Simulation summary

According to r²SCAN, In migration by the interstitial mechanism in Ti5Si3 (P63/mcm) (remark: a structure wasn't relaxed in its final electronic state) has a magnetic moment of In at the transition state of 0 μ_B, a saddle-point relaxation volume of 25.0 Å3, a closest In-Ti contact in the saddle-point configuration of 2.40 Å and a closest In-Si contact in the saddle-point configuration of 2.90 Å.
According to r²SCAN, a substitutional In atom in hafnium (P6₃/mmc) has an In magnetic moment of 0 μ_B, a trace of the relaxation volume tensor of -1.4 Å3 and a shortest indium-hafnium distance of 3.13 Å.
According to r²SCAN, an In interstitial in dititanium nitride (P4₂/mnm) has an In magnetic moment of 0 μ_B, a trace of the relaxation volume tensor of 18.6 Å3, a shortest indium-titanium distance of 2.41 Å and a shortest indium-nitrogen distance of 2.68 Å.